Crystal  Symmetry  System  Theory  Result
monoclinic Nb2CaO6  C2/m  +1% isotropic strain within the (001) plane  BEEF-vdW  total energy per atom referenced to zero strain 1.625 meV/atom; mean biaxial stress (tension positive) 1.954 GPa
tetragonal SnSrRb2S4  I-42m  -  DFT-HSE06  computed E_g^dir 3.475 eV